galena (PbS), Sb_{Pb}
functional: DD-RSH-CAM
nearest-neighbour distance dNN of Sb (neighbour: S), charge +1: 2.52 Å
off-center displacement of Sb (charge state +1): 0.28 Å